crystal	symmetry	system	functional	remark	result
Hf2TaTiSi4	Pm, monoclinic	-	SevenNet-0 (machine-learned potential)	-	bulk elastic modulus 157 GPa
Co5Ag6Cu	P3m1, trigonal	-2.4% biaxial strain in the (10-10) plane	EAM (force field)	-	atomic volume 14.1 Å³ per atom
SrPbSe2	R-3m	on the lattice of CaPbSe2	MACE-MPA-0 (machine-learned potential)	-	Hill-averaged shear modulus GH 27.55 GPa; aggregate Young's modulus Y (VRH) 71.83 GPa; elastic stiffness c11 96.76 GPa; elastic stiffness c12 34.19 GPa; elastic stiffness c13 51.20 GPa; elastic stiffness c33 82.42 GPa
Pb3Nb2O8	C2, monoclinic	-	DFT (PBE)	doubtful: it includes the strain energy of another functional's geometry	E_f -1.97 eV atom⁻¹
NaLi2CuO2	I4mm	-	MACE-MPA-0 (machine-learned potential)	without LO-TO splitting	highest phonon wavenumber at q = 0 (without LO–TO splitting) 625 cm^-1
PbGe	F-43m, cubic	-	PET-OMat-S (machine-learned potential)	without LO-TO splitting	highest phonon wavenumber at q = 0 (without LO–TO splitting) 172 cm^-1
TaReS2Se2	P-6m2	-	DFT (PBEsol)	-	near-Fermi-level density of states (DOS, window half-width ≈ 0.2 eV) 0.770 states/eV per atom
FeCo3Si4	R3	-	SevenNet-l3i5 (machine-learned potential)	-	bulk elastic modulus 205 GPa